DFT results

## YGaO3 (Pcca)
r2SCAN meta-GGA results
electron effective mass m*: 0.39 m_e

## cubic double perovskite Ba₂ZnWO₆, +1.2% equibiaxial strain in (110)
r2SCAN meta-GGA results
strain energy: 3.146 meV per atom
average of the two in-plane principal stresses (tension taken as positive): 3.067 GPa

## tetragonal Hf₂FeCoAl₈ (I4/mmm, #139)
GGA-PBEsol results
DOS within ~0.4 eV of EF: 0.397 states/eV per atom
spin polarisation near the Fermi level: 6.94 %
largest on-site spin moment: 0.825 Bohr magnetons

## tetragonal Li₂AlGaSe₄ (I4̄, #82)
SOGGA11 results
one-third of the trace of the high-frequency dielectric tensor: 4.937
zero-frequency electronic refractive index (directional average): 2.222
Δn (ne − no): 0.060